First-principles data

1. a single Mo adatom at a B step (with a triangular microfacet) of Os(0001): r²SCAN+rVV10 distance to the nearest Os atom (at the step's foot) 2.47 Å, Bader charge (at the step's foot) 0.65 e, magnitude of its Hirshfeld spin moment (at the step's foot) 0.00 μB